Calculated properties

triclinic LiSi<sub>3</sub>BO<sub>8</sub> (P-1, No. 2) | G0W0 with the Bethe-Salpeter equation (from r²SCAN) (remark: estimated for the indirect exciton, with the direct one at 8.65 eV) | computed optical gap by G0W0 and the Bethe-Salpeter equation 8.52 eV
orthorhombic TlBaF<sub>5</sub> (Pbcm, No. 57) | G0W0 with the Bethe-Salpeter equation (from r²SCAN) | computed optical gap by G0W0 and the Bethe-Salpeter equation 5.05 eV | energy of the lowest direct exciton by G0W0 and the Bethe-Salpeter equation 5.11 eV | computed binding energy of the exciton that the optical gap counts 1.24 eV
Cs2Mg3Te4 (Ibam) | G0W0 with the Bethe-Salpeter equation (from r²SCAN) | computed optical gap by G0W0 and the Bethe-Salpeter equation 4.02 eV | energy of the lowest direct exciton by G0W0 and the Bethe-Salpeter equation 4.02 eV | computed binding energy of the exciton that the optical gap counts 0.26 eV
C42H22O2N6S8 (P-1) | G0W0 with the Bethe-Salpeter equation (from r²SCAN) (remark: estimated for the indirect exciton, with the direct one at 1.84 eV) | computed optical gap by G0W0 and the Bethe-Salpeter equation 1.52 eV